First-principles data

an N dangling bond (backed by two Si) near the interface of SiO2 on Si3N4, 6.0 Å into the amorphous Si3N4 from interface 2 by hybrid DFT (HSE06) (remark: one site in one model; shallow levels aren't counted) -> stable charge with the Fermi level at the VBM of amorphous Si3N4 1 e, stable charge with the Fermi level at the CBM of amorphous Si3N4 -1 e